Computed values

DFT (r2SCAN) gives CuAg2Zn8 (C2/m, no. 12) a nearest neighbours (Zn–Zn) of 2.61 Å, a nearest neighbours (Cu–Zn) of 2.64 Å and a nearest neighbours (Ag–Zn) of 2.70 Å.

DFT (r2SCAN) predicts that V3Ag (Cmmm, no. 65) has a unscreened plasma energy of free electrons of 3.96 eV, a least unscreened plasma energy over polarisations of 3.23 eV, a lowest plasmon of 11.27 eV, a plasmonic quality −ε1/ε2 at 633 nm of 0.18, a sunlight absorbed by an opaque piece of 37 % and a daylight through a 10 nm film of 20 %.